Within DFT-r2SCAN, Sc₃RuSi₃ [Pnma, #62] is found to have a pressure coefficient dν/dP of the highest optical mode at Γ of 5.74 cm⁻¹ per GPa, a mode Grüneisen parameter of the highest-frequency zone-center phonon of 1.79, a pressure coefficient of the highest-frequency Raman mode of 5.91 cm⁻¹ per GPa, a lowest Grüneisen coefficient of Brillouin-zone-centre vibrations with frequencies exceeding 50 cm⁻¹ of 0.81, a B (hydrostatic compression) of 127 GPa and an ω_max(Γ) without LO-TO splitting of 406 cm^-1.
Within r2SCAN+rVV10, Zr3CTe [Cmcm] is found to have a pressure coefficient dν/dP of the highest optical mode at Γ of 4.37 cm⁻¹ per GPa, a mode Grüneisen parameter of the highest-frequency zone-center phonon of 0.99, a pressure coefficient of the highest-frequency Raman mode of 2.61 cm⁻¹ per GPa, a lowest Grüneisen coefficient of Brillouin-zone-centre vibrations with frequencies exceeding 50 cm⁻¹ of 0.94, a B (hydrostatic compression) of 133 GPa and an ω_max(Γ) without LO-TO splitting of 587 cm^-1.